When the reaction Ta(NH2)(HF)F4* → Ta(NH2)F4* + HF* on N-terminated ε-TaN(10-11) is calculated with harmonic transition-state theory on rev-vdW-DF2 (remark: this method missed its lab check on barriers; the barrier may be far too high, as the path may not begin at the reactant's lowest pose; no saddle, as the path falls straight to the products; a reactant or product has no intact minimum), the base-10 logarithm of the forward reaction rate constant in s⁻¹ at 200 °C is 3.9, the base-10 logarithm of the forward reaction rate constant in s⁻¹ at 300 °C is 5.7 and the base-10 logarithm of the forward reaction rate constant in s⁻¹ at 400 °C is 6.9.